Calculated properties

compound, space group, theory, remark, formation energy [eV/atom]
SbAl3N2P2, P3m1, DFT-LDA, doubtful: it includes the strain energy of another functional's geometry, -0.5
CuAuSn8, C222, TM, doubtful: it includes the strain energy of another functional's geometry, -0.1
Li3Cu7, C2/m, PET-MAD-S 1.6 (machine-learned potential), -, 0.0
La2CuAu3Pb4, P-4m2, DFT (PBEsol), -, -0.4